Calculations on In/F co-doped BaZrO3 perovskite (1 In replacing Zr and 1 F replacing O per 8 f.u.) (cell relaxed to zero stress, most favorable configuration found, in space group Pm, pseudocubic coordinate system with a ≤ b ≤ c) with PBEsol (remark: not checked against measurements; its symmetry isn't settled; includes local shifts around the defects) yield an average polar shift of Zr in the a direction of 0.001 Å, an avg. Zr polar shift ∥ b of 0.000 Å and a c component of the average Zr polar displacement of 0.021 Å.

With PBEsol, we obtain for perovskite BaZrO3 with 2 Al for Zr and 1 O vacancy in 8 formula units (lowest arrangement found, stress-free, space group Amm2, pseudocubic axes a ≤ b ≤ c) (remark: not checked against measurements; includes local shifts around the defects) an average polar shift of Zr in the a direction of 0.002 Å, an avg. Zr polar shift ∥ b of 0.002 Å, a c component of the average Zr polar displacement of 0.000 Å and a P_ionic from formal oxidation states of 0.2 μC/cm2.